ωB97M-V/SMD//B3LYP-D4 with no outer waters gives aqueous [Ge(C6H5O)(OH)3(H2O)] (trigonal bipyramidal, singlet, ligand bound by 1 phenolic O; ligand, in any protonation state: phenolate) an orbital energy of the HOMO of -8.501 eV, an ε_LUMO (orbital may be diffuse) of 0.572 eV, a gas-to-solution transfer energy (continuum solvent model) of -85.4 kJ mol⁻¹ and an electric dipole moment of 5.06 D.
ωB97M-V/SMD//B3LYP-D4 with no outer waters predicts that aqueous [TiCl(OH)(H2O)4]⁺ (octahedral, doublet) has an orbital energy of the HOMO of -8.538 eV, an ε_LUMO (orbital may be diffuse) of 0.395 eV, a gas-to-solution transfer energy (continuum solvent model) of -415.0 kJ mol⁻¹ and a total dipole moment (COM origin) of 16.57 D.